Compound; Space group; Case; Method; Remark; Result
tetragonal niobium trialuminide; I4/mmm; TiAl3-type (D022) structure, pulled in tension along [100] under a constant hydrostatic pressure of 4 GPa, other stresses allowed to relax, with stress and strain zeroed at the pressurized state; r²SCAN; -; "volumetric strain at a tensile strain of 1% 0.5 %; volumetric strain at a tensile strain of 2.5% 1.3 %; volumetric strain at a tensile strain of 5% 2.8 %; volumetric strain at a tensile strain of 7.5% 4.3 %; volumetric strain at a tensile strain of 10% 5.8 %; volumetric strain at a tensile strain of 12.5% 7.2 %"
cubic zinc telluride; F-43m; under (111)[-1-12] shear, all other stress components relaxed; r²SCAN; -; "relative volume change at 21% shear strain -0.3 %; relative volume change at 24.5% shear strain -0.3 %; relative volume change at 28% shear strain -0.2 %; relative volume change at 31.5% shear strain 0.3 %; relative volume change at 33.2% shear strain 0.8 %; relative volume change at 35% shear strain 2.0 %"
cubic scandium trialuminide; Pm-3m; AuCu₃-type structure, shear strain on (001) in [110], with all other stresses allowed to relax; r²SCAN; -; relative volume change at 21% shear strain 4.5 %
cubic niobium nitride; Fm-3m; uniaxial tension along [111] superimposed on a constant hydrostatic pressure of 4 GPa, other stress components relaxed, stress and strain relative to the hydrostatic state; r²SCAN; in r2SCAN the structure is unstable, or nearly so, even before it's strained; "volumetric strain at a tensile strain of 45% 20.1 %; volumetric strain at a tensile strain of 47.5% 21.8 %; volumetric strain at a tensile strain of 50% 23.4 %; volumetric strain at a tensile strain of 52.5% 25.1 %; volumetric strain at a tensile strain of 55% 26.8 %; volumetric strain at a tensile strain of 57.5% 28.6 %"
cubic calcium oxide; Fm-3m; under [110] uniaxial tensile stress; r²SCAN; past the first instability in r2SCAN; "volumetric strain at a tensile strain of 32.5% 24.0 %; volumetric strain at a tensile strain of 35% 26.5 %; volumetric strain at a tensile strain of 37.5% 29.0 %"
Co; P63/mmc; in uniaxial strain normal to (10-10), lateral lattice held; PBEsol; past the first instability in PBEsol; "volumetric strain at a tensile strain of 15% 15.0 %; volumetric strain at a tensile strain of 18% 18.0 %; volumetric strain at a tensile strain of 21% 21.0 %; volumetric strain at a tensile strain of 24% 24.0 %; volumetric strain at a tensile strain of 27% 27.0 %; volumetric strain at a tensile strain of 30% 30.0 %"
hexagonal ruthenium; P6_3/mmc; under (11-22)[-1-123] shear, all other stress components relaxed; r²SCAN; past the first instability in r2SCAN; "relative volume change at 10.5% shear strain 0.5 %; relative volume change at 12.2% shear strain 0.8 %; relative volume change at 14% shear strain 1.0 %; relative volume change at 15.1% shear strain 1.2 %; relative volume change at 16.3% shear strain 1.4 %; relative volume change at 17.5% shear strain 1.6 %"
Ni; Fm-3m; in shear on (111) along [1-10], other stresses relaxed; PBEsol; -; "relative volume change at 1.4% shear strain 0.0 %; relative volume change at 3.5% shear strain 0.1 %; relative volume change at 7% shear strain 0.2 %; relative volume change at 10.5% shear strain 0.3 %; relative volume change at 12.2% shear strain 0.5 %; relative volume change at 14% shear strain 0.6 %"